First-principles data

Q: What does MACE-MPA-0 (machine-learned potential) give for the tetragonal Ba-Ga compound Ba₉Ga₄(110) surface (#87) (film thickness 9.4 Å)?
A: The γ_surf is 0.41 J/m^2.

Q: What does DFT (r2SCAN) give for the (0001) surface of Ca4Pt3 (R-3m) (7.9 Å film)?
A: The γ_surf is 0.57 J/m^2.

Q: What does N12 give for the (001) facet of orthorhombic strontium nickel germanide (SrNiGe₂) (#63) (film thickness 8.3 Å) (remark: doubtful: it includes the strain energy of another functional's geometry)?
A: The γ_surf is 0.98 J/m^2.

Task: estimate the hybrid DFT (HSE06) result for the orthorhombic Pd-Au-Sn compound Pd₈AuSn₂(010) surface (#71) (film thickness 10.8 Å) (remark: doubtful: it includes the strain energy of another functional's geometry).
Answer: γ_surf 1.38 J/m^2